DFT results

RPBE gives a 4-atom Pd cluster on the bare TiC(100) surface (minimum-energy configuration found, non-reacted with the surface) (remark: the same calculation in r2SCAN+rVV10 missed its lab check; this method wrongly makes the bulk metal magnetic) an energy per atom relative to the bulk metal of 0.26 eV.
r2SCAN+rVV10 predicts that a 2-atom Co cluster on α-cristobalite SiO2(101) with 2.4 OSiMe3 and 2.4 OH per nm² (lowest form found, unreacted with the surface) (remark: this method missed its lab check; an atom lies within the surface; rests on an intact structure that is metastable against reacting with the surface; the reference is hcp Co, though this method puts fcc lower) has an energy per atom relative to the bulk metal of 3.15 eV.
RPBE predicts that a 2-atom W cluster on the bare IrO2(110) surface (minimum-energy configuration found, non-reacted with the surface) (remark: the same calculation in r2SCAN+rVV10 missed its lab check; the thin slab distorts) has an energy per atom relative to the bulk metal of 1.26 eV and a mean adsorption energy per atom relative to free atoms (positive = exothermic) of 6.40 eV.
RPBE gives a 2-atom Zn cluster on the bare TiN(100) surface (minimum-energy configuration found, non-reacted with the surface) (remark: the same calculation in r2SCAN+rVV10 missed its lab check) an energy per atom relative to the bulk metal of 0.69 eV and a mean adsorption energy per atom relative to free atoms (positive = exothermic) of 0.05 eV.
PBEsol gives Nb_4 adsorbed on pristine rutile TiO2(110) (minimum-energy configuration found, non-reacted with the surface) (remark: the same calculation in r2SCAN+rVV10 missed its lab check; rests on an intact structure that is metastable against reacting with the surface; a cluster changed between flat and heaped in this method; depends on the slab's thickness) an energy per atom relative to the bulk metal of 1.24 eV and a fragmentation energy into adsorbed clusters of 2 and 2 atoms of 2.02 eV.
rev-vdW-DF2 gives a 5-atom Fe cluster on the bare GaN(10-10) surface (minimum-energy configuration found, non-reacted with the surface) (remark: the same calculation in r2SCAN+rVV10 missed its lab check) an energy per atom relative to the bulk metal of 1.34 eV, a mean adsorption energy per atom relative to free atoms (positive = exothermic) of 3.69 eV and a fragmentation energy into adsorbed clusters of 3 and 2 atoms of 1.30 eV.
r2SCAN+rVV10 predicts that a 6-atom Ni cluster on Si(111), with one CH3 on each top Si atom (lowest form found, unreacted with the surface) (remark: this method missed its lab check; may include a change of the surface itself; an atom lies within the surface; the lowest form lies wholly beneath the top layer; a much lower form may have been missed; a larger cell may hold a lower, longer shape; the flat form isn't level) has an energy per atom relative to the bulk metal of 0.49 eV, a mean adsorption energy per atom relative to free atoms (positive = exothermic) of 4.36 eV and a fragmentation energy into adsorbed clusters of 3 and 3 atoms of 1.00 eV.
rev-vdW-DF2 gives Pd4 cluster on defective freestanding 1L-MoS2, with 1 of every 16 top-face S atoms missing (minimum-energy configuration found, non-reacted with the surface) (remark: the same calculation in r2SCAN+rVV10 missed its lab check; the flat form isn't level) an energy per atom relative to the bulk metal of 0.99 eV and a mean adsorption energy per atom relative to free atoms (positive = exothermic) of 3.03 eV.
PBEsol gives a 5-atom Ni cluster on the bare RuO2(110) surface (minimum-energy configuration found, non-reacted with the surface) (remark: the same calculation in r2SCAN+rVV10 missed its lab check; the slab's magnetism may be an artefact) an energy per atom relative to the bulk metal of 0.98 eV and a mean adsorption energy per atom relative to free atoms (positive = exothermic) of 4.48 eV.